PBEsol predicts that O5Ta2 in #139 has an energy relative to the Cmmm structure of 149.8 meV/atom.